Simulation summary

Crystal; Functional; Remark; Relative stability of substitutional Th (energy above the lowest-energy Th state there) [eV]; Energy of substitutional Th paired with an Ir-site vacancy, relative to the lowest-energy Th state there [eV]
Th diffusion in bulk Ir; RPBE+D4; the same calculation in r2SCAN missed its lab check; 0.00; 1.32